First-principles data

formula & space group & system & theory & remark & result \\
\hline
SiCl$_{3}$F bound to the Si-terminated (210) face of HfSi (unit cell with b < c < a) & - & - & optB88-vdW//rev-vdW-DF2 & the same calculation in rev-vdW-DF2 missed its lab check & adsorption energy (negative if bound) -0.69 eV; formation energy (against HF(g), SiH4(g), HCl(g) and H2(g)) -4.46 eV \\
extra F atom at an interstitial site in an m-HfO$_{2}$(010) stack between TiN(001) electrodes, O-enriched by 7.5 per nm² & - & m-HfO$_{2}$, interface 2, distance to outer electrode plane 10.8 Å, defect density 9.4×10¹³/cm² & r2SCAN & one site in one model & charge state at the electrode's Fermi level -1 e; number of Bader electrons that the electrode gains from the defect -0.35; Bader charge of the F atom -0.81 e; length of the F atom's shortest bond, to Hf 2.160 Å \\
6-atom iron nucleus on the clean GaN(10$\bar{1}$0) surface & - & unreacted with the surface & PBEsol & the same calculation in r2SCAN+rVV10 missed its lab check; a larger cell may hold a lower, longer shape; the flat form isn't level & energy of the heaped or upright form less the flat-lying form 0.16 eV \\
vitreous ZnSnO$_{3}$ & - & reaction Sn-O + H2O → Sn-OH + H-O of one molecule with one Sn-O bond, bond length 2.29 Å, site chosen for a low product, attacked atom Sn (6 O), leaving atom O (2 Zn, 2 Sn, at 97°, 102° and 133° to the bond) & PBE0-D3(BJ) on r²SCAN+rVV10 geometries & the same calculation in r2SCAN+rVV10 missed its lab check on reaction energies; a learned potential made the glass; other bonds change too; the search is unsure in glasses with a metal; the attacked bond doesn't fully break & reaction energy (from the free gas and the empty glass, negative if favourable) -0.15 eV \\
Al$_{3}$Ir & P6$_{3}$/mmc & freestanding nanowire (growth direction [2$\bar{1}$$\bar{1}$0], diameter 1.35 nm), 40 atoms per unit cell, composition Al$_{30}$Ir$_{10}$ & RPBE on rescaled r²SCAN geometries & - & density of states at the Fermi level 0.361 states/(eV atom) \\
amorphous Si3N4 with 4.3 NH2 and 4.3 NH per nm² & - & Si atom (in a molecule with no bond to the surface; bonded to N and 3 C; one of 2 alike) of intact adsorbed SiMe3(NHSiMe3), coverage 0.86 per nm² & r²SCAN ΔSCF on r²SCAN+rVV10 geometries & its lab check passed, but had no case like this; one small patch, and a learned potential made the glass; the surface is metastable, as it has a lower form & core-level Si 2p3/2 binding energy (from the vacuum level of the adsorbate-free surface, calibrated to one measured line) 104.41 eV; core-level Si 2p3/2 binding-energy shift (relative to the substrate's own line) -0.82 eV; initial-state part of the Si 2p3/2 shift (relative to the substrate's own line) -1.28 eV; final-state (screening) part of the Si 2p3/2 shift (relative to the substrate's own line) 0.46 eV \\
HfO2 & Pca21 & F on O's site next to Ti on Hf's site, charge -1, spin 1, on the O site with 3 Hf at a mean 2.10 Å, about C1 symmetry, nucleus: F with 1 Ti at 2.20 Å, 2 Hf at 2.20 to 2.23 Å and 1 O at 2.45 Å, part of the defect, 2.2 Å from the atom with the most spin & HSE06 & the electron may be partly the host's own; in a test radical the isotropic part was over 25% off the all-electron value & isotropic ¹⁹F hyperfine coupling a -3.26 MHz; axial ¹⁹F hyperfine coupling b (A∥ = a + 2b) -3.16 MHz \\
IrAl & Pm-3m & Li migration by the vacancy mechanism, on Al's site, paired with a vacancy of Al & PBEsol on r²SCAN geometries & not checked against measurements; an upper bound; activation energies built on it missed their lab check & migration barrier (in all three dimensions) 2.57 eV; top of the highest hop in which the guest moves (above the lowest guest-vacancy pair) 2.17 eV \\
clean W(110) & - & C atom (in C2H6N; bonded to 3 H and N; one of 4 alike) of the adsorbed product of the step Ti(NMe2)3* → Ti(NMe2)2* + NMe2* (earlier: Ti(NMe2)4 dissociates at its bond to NMe2), θ = 0.88 nm⁻² & r²SCAN ΔSCF on r²SCAN+rVV10 geometries & not checked against measurements; the product may have lower forms & core-level C 1s binding-energy shift (relative to C bonded to 3 H and N in gaseous Ti(NMe2)4, a mean over 8 such atoms, after adding the adsorbate-free surface's work function) -0.53 eV; initial-state part of the C 1s shift (relative to C bonded to 3 H and N in gaseous Ti(NMe2)4, a mean over 8 such atoms, after adding the adsorbate-free surface's work function) 1.88 eV; final-state (screening) part of the C 1s shift (relative to C bonded to 3 H and N in gaseous Ti(NMe2)4, a mean over 8 such atoms, after adding the adsorbate-free surface's work function) -2.41 eV \\
gaseous TaF2Cl2 & - & name: dichlorodifluorotantalum & binary-encounter-Bethe (BEB) theory on G0W0 levels//ωB97X-D3(BJ) & not checked against measurements & total electron-impact ionization cross section at 10 eV 0.162 Å²; total electron-impact ionization cross section at 12 eV 0.332 Å²; total electron-impact ionization cross section at 15 eV 1.41 Å²; total electron-impact ionization cross section at 20 eV 4.30 Å²; total electron-impact ionization cross section at 30 eV 8.46 Å²; total electron-impact ionization cross section at 50 eV 12.0 Å² \\
HF$_{2}$⁻-mediated Sc–O bond scission in the Sc$_{2}$O$_{3}$ model cluster ScCl$_{2}$(H$_{2}$O)-OSc(OH)$_{2}$(H$_{2}$O) in water & - & 3 additional explicit water molecules, 1 M etchant, pathway in which the metal first binds the incoming group & LC-ωPBE-D3(BJ)/SMD//B3LYP-D4 & this method missed its lab check; the metal has fewer neighbors than in many solids, so may react far more easily than its film; the metal may hold too few waters; ωB97M-V's barriers on metals are below measured ones; forms with a further bridge, which can be much lower, were left out & Gibbs energy barrier at 25 °C (largest rise from the reactants or any minimum reached first) 50.4 kJ/mol; log10 of the Eyring rate per bond in s⁻¹ (25 °C, 1 mol/L of etchant) 4.0 \\
hexagonal La$_{2}$O$_{3}$ with a bare (0001) surface & - & surface O atom (bonded to 4 La; 0.9 Å below the adsorbate-free surface's top heavy atom; one of 3 alike) beside reacted hexafluorobutadiene (split into 3 × F (on La) and C4F3 (on La and O)), θ = 0.83 nm⁻² & r²SCAN on r²SCAN+rVV10 geometries & other products may be lower; a little less sure, as it converged slowly & Bader charge of O (with the core hole, counting its charge) -0.84 e \\
bare tetragonal SrTiO3(001), SrO-ended & - & ordered monolayer of the phosphonic acid C8H19O3P (R-PO(OH)2 → RPO3H* + H*, R = octyl, H* on a surface anion), Γ = 4.95 molecules nm⁻², 3/cell & rev-vdW-DF2 & - & number of gauche bonds in the tails 0 per cell; mean number of bonds to the surface 3 per molecule; mean bond length from the molecule's O to the surface's Sr 2.64 Å \\
wurtzite AlN & P63mc & Sc on Al's site next to Ti on Al's site, charge 0, spin 1/2, about Cs symmetry, nucleus: Ti with 4 N at 1.96 to 2.04 Å, part of the defect and with the most spin & DD-PBE0 on HSE06 geometries & transition-metal guests' couplings missed their lab check; the orbital term is left out, and may be large & axial ⁴⁷Ti hyperfine coupling b (A∥ = a + 2b) 13.3 MHz \\
elementary step SiH$_{2}$Cl$_{2}$(ads) → SiH$_{2}$Cl(ads) + Cl(ads) on PF$_{3}$-precovered (2.9 nm⁻²) δ-Ni$_{2}$Si(100) with Ni termination, indexed in the b < a < c setting & - & simulation cell of 1.05 nm² in the surface plane & optB88-vdW//rev-vdW-DF2 & the same calculation in rev-vdW-DF2 missed its lab check on clean surfaces' barriers; the layer rearranges into a higher form than its reference, and a lower one may exist; the barrier may be too low, as DFT didn't follow the whole path & reverse activation barrier from the separately adsorbed products 1.05 eV; energy of the transition state relative to the gas-phase reactant -0.89 eV; energy of the transition state less that on the clean surface, both relative to the gas 0.24 eV \\
O_i at the SiO$_{2}$/Al$_{0.25}$Ga$_{0.75}$N interface for both polarities of Al$_{0.25}$Ga$_{0.75}$N & - & 0.5 Å into the amorphous SiO2 from interface 2, the N face, (000-1), of Al0.25Ga0.75N against SiO2, bonded to 1 Ga + 1 Si at charge +2, bonded to 1 Ga + 1 Si at charge -2 & r2SCAN & one site in one model; includes a wider rearrangement of the stack; the defect moves or rebonds away from this site; an unsure charge correction; its depth differs with its charge; the same calculation in HSE06 missed its lab check & effective correlation energy U (charge -1) -2.48 eV \\
interstitial H near the Si$_{3}$N$_{4}$/Si(111) interface & - & 0.6 Å from interface 1 in a-Si$_{3}$N$_{4}$, bonded to 1 N for q = +1 and to 1 Si for q = -1 & r2SCAN & one site in one model; shallow levels aren't counted; its depth differs with its charge & stable charge across the gap of Si 1 e \\
a-InGaO (In:Ga = 1:1) & - & O atom (of a hydroxyl; neighbours Ga at 1.83 Å (which has 4 O), In at 2.16 Å (6 O), In at 2.26 Å (7 O); H at 1.110 Å; 1.11 Å from the defect) at interstitial H (charge +1; as a hydroxyl; nearest metals Ga at 2.4 Å, Ga at 2.5 Å, In at 2.6 Å, In at 2.6 Å and In at 2.7 Å) & r2SCAN & not checked against measurements; a learned potential made the glass; without the cell's charged background, about 0.2 eV higher per unit of positive charge; with the core hole its sign may differ & initial-state O 1s binding-energy shift (relative to its element's mean in the defect-free film) 0.41 eV; initial-state O 1s binding-energy shift (relative to the same atom without the defect) 0.46 eV \\
tetragonal rutile tin(IV) oxide & - & $\mathrm{Cd_{Sn}}$, q = 0, S = 1, near-D2h (mmm) point group & PBEsol on HSE06 geometries & such values missed their lab check; not corrected for spin contamination; values under 150 MHz may be the supercell's & zero-field splitting D (spin-spin part only) -661 MHz; size of the zero-field splitting E (spin-spin part only) 28 MHz \\
pristine anatase TiO$_{2}$(101) & - & Cl atom (bonded to Ta, and to Ti of the surface; one of 2 alike) of intact adsorbed TaCl5, θ = 0.86 nm⁻² & r²SCAN on r²SCAN+rVV10 geometries & - & Bader charge of Cl (ground state) -0.61 e; Bader charge of Cl (with the core hole, counting its charge) 0.04 e; adsorbate's gain of Bader electrons with the core hole (which overstates the charge transfer) 0.18 \\
aluminium & Fm$\bar{3}$m & Rh randomly substituted for Al, 2.9 defects per 100 lattice sites & LDA on PBEsol geometries & - & density of states at the Fermi level 0.39 states/(eV atom) \\
Al(C2H5)Cp adsorbed on Al/Cu-terminated θ-CuAl2(101) & - & - & rev-vdW-DF2 & this method missed its lab check & formation energy (against Al(s), CH4(g) and H2(g)) 6.18 eV \\
C & Fd-3m & Se on C's site, net spin 1 μB at charge -1 and 0 μB at charge -2, in a metastable form at charge -1 & r2SCAN & - & mass-weighted displacement ΔQ between the charge states (-1/-2) 1.85 amu^½ Å; largest displacement of an atom between the charge states (-1/-2) 0.28 Å \\
α-cristobalite SiO$_{2}$(101) slab with single (Q3) silanols at a coverage of 4.9 nm⁻² & - & adsorbed product of the step O-VO(OiPr)2* → O-VHO(OiPr)* + Me2C=O (earlier: VO(OiPr)3 binds at O-H and loses OiPr as iPrOH), θ = 0.61 nm⁻² & r²SCAN on r²SCAN+rVV10 geometries & the product may have lower forms & shift of the vacuum level by the adsorbate (relative to the adsorbate-free surface) -0.16 eV \\